First-principles data

Crystal & Case & Method & Remark & Defect-induced initial-state Mo 3d core-level shift for one atom 1.9 Å from the defect center [eV] & Defect-induced initial-state Mo 3d core-level shift for one atom 2.0 Å from the defect center [eV] & Defect-induced initial-state Mo 3d core-level shift for one atom 2.1 Å from the defect center [eV] & Defect-induced initial-state Al 2p core-level shift for one atom 2.6 Å from the defect center [eV] & Defect-induced O 1s core-level binding energy shift (initial-state approximation, mean of 3 atoms at 2.7 Å from the defect centre) [eV] & Defect-induced initial-state O 1s core-level shift for one atom 2.8 Å from the defect center [eV] \\
\hline
Mo(110)/a-Al2O3/Mo(110) stack with 6.2 extra O atoms per nm² & interstitial H (1.1 Å outside the electrode's outer plane; nearest its centre are H at 0.0 Å, Mo at 1.9 Å and Mo at 2.0 Å) in a stack & PBEsol on r2SCAN geometries & atoms' shifts narrowly missed their lab check; one small model of the interface; the stack has a lower, rebuilt form & 0.07 & 0.02 & 0.06 & 0.04 & 0.01 & 0.00 \\